SiH2Cl2 adsorbed on bare cubic TaN(100), distorted (coverage 0.65 per nm², intact) was studied in rev-vdW-DF2 (remark: the thin slab distorts; the surface is metastable, as it has a lower form; at best metastable, as a reacted form is lower in r2SCAN+rVV10), where its shortest bond from adsorbate Cl to surface Ta equals 2.56 Å.
CH₃Cl on Si-terminated TaSi₂(101̄2) was studied in rev-vdW-DF2, where its shortest bond from adsorbate Cl to surface Ta equals 2.79 Å, its longest C-H bond length within the adsorbate equals 1.10 Å and its C-Cl bond length within the adsorbate equals 1.81 Å.
Within r²SCAN+rVV10, Cl* on a-Ta₂O₅, OH density 4.7 nm⁻² (0.79 adsorbates per nm²) (remark: one small patch, and a learned potential made the glass; the surface is metastable, as it has a lower form) is found to have a shortest bond from adsorbate Cl to surface Ta of 2.46 Å.
Within rev-vdW-DF2, atomic Cl adsorbed on bare TaC(100) (coverage 0.78 per nm²) is found to have a shortest bond from adsorbate Cl to surface Ta of 2.41 Å.